Calculated properties

[r2SCAN+rVV10] TlBi2O4Cl (space group P4/mmm, No. 123): heat of formation = -1.3 eV atom⁻¹
[r2SCAN] LaAlSi (space group I41md): density ρ = 4.68 g/cm³, E_compound − E_competing phases = -56 meV/atom, cohesive energy E_c = 4.81 eV atom⁻¹, DOS at the Fermi level = 0.11 per eV per atom